First-principles data

1. 3-atom Ta cluster on Ru(0001), with a full layer of H in fcc hollows, lowest-energy motif found, surface reactions not excluded: PBEsol (remark: the same calculation in r2SCAN+rVV10 missed its lab check; it reacts with the surface, and a lower structure may well be missing) binding energy per atom against isolated adatoms (positive if bound) 1.08 eV, energy per atom relative to the bulk metal 0.69 eV, binding energy per atom against free atoms (positive if bound) 8.24 eV
2. a-InGaZnO4 cooled at a rate of 3 × 10¹² K/s, O atom (bonded to 1 In, 1 Ga and 1 Zn; 3.97 Å from the defect) at interstitial H (charge +1; as a hydroxyl; nearest metals Zn at 2.3 Å, Ga at 2.4 Å, Zn at 2.4 Å, In at 2.6 Å and Zn at 2.7 Å): r2SCAN (remark: such values missed their lab check; a learned potential made the glass) quadrupole coupling C_Q of ¹⁷O 3.45 MHz, field-gradient asymmetry η 0.23
3. gas-phase dissociative electron attachment e⁻ + AlH2(OEt) → AlH2⁻ + OEt: CCSD(T)//ωB97X-D3(BJ) (remark: not checked against measurements; a structure keeps a stray imaginary mode) thermochemical threshold energy at 0 K 3.90 eV
4. vapor-phase elimination of atomic F from AlFCl to give AlCl: CCSD(T)//ωB97X-D3(BJ) (remark: not checked against measurements) bond dissociation energy at 0 K 4.63 eV
5. the reaction H2O* + O* → 2 OH* on Al/Sc-terminated Al3Sc(111): rev-vdW-DF2 O-H distance in the transition state (breaking bond) 1.32 Å, H-O distance in the transition state (forming bond) 1.13 Å, magnitude of the transition state's imaginary frequency (rigid slab) 506 cm-1, net Bader charge on the adsorbate in the transition state -1.67 e, zero-point correction to the forward barrier -0.11 eV
6. Si(100)-2×1 with the dangling bond of every dimer atom saturated by one F, etch step (*Si)2(*SiF)SiF + HF(g) → (*Si)(*SiF)SiF2 + *SiH (HF breaking the Si-Si back bond; doped with P; P in place of a subsurface Si, two bonds from the site), simulation box with 1.18 nm² in-plane area: r²SCAN+rVV10 (remark: a state is metallic, and so sensitive to the k-mesh; for very heavy doping, and the dopant's effect is uncertain by about 0.1 eV) zero-point correction to the reaction energy (from the separated reactants to the product) 0.02 eV
7. amorphous Si4O5N2, reaction Si-N + NH3 → Si-NH2 + H-N of one molecule with one Si-N bond, at one 1.76 Å bond picked as typical, with the attacked Si bonded to 3 O and 1 N, and the leaving N to 3 Si at angles of 111° and 119° to the bond: PBE0-D3(BJ) on r²SCAN+rVV10 geometries (remark: a learned potential made the glass) theoretical gap of the cell at Γ (before the molecule comes) 5.80 eV, theoretical gap of the cell at Γ (with the molecule beside it, before it reacts) 5.85 eV, theoretical gap of the cell at Γ (in the product) 5.73 eV
8. a-In–Ga–Zn–O with cation ratio In:Ga:Zn = 1:3:2, Ga atom (bonded to 4 O; 2.86 Å from the defect) at interstitial H (charge -1; as H on metal; nearest metals In at 1.7 Å, Zn at 1.9 Å, Ga at 2.3 Å, Ga at 2.9 Å and In at 3.3 Å): r2SCAN (remark: not checked against measurements; a learned potential made the glass; usually not the lowest form at this charge; without the cell's charged background, about 0.2 eV higher per unit of positive charge; with the core hole its sign may differ) initial-state Ga 1s binding-energy shift (relative to its element's mean in the defect-free film) 0.07 eV, initial-state Ga 1s binding-energy shift (relative to the same atom without the defect) -0.09 eV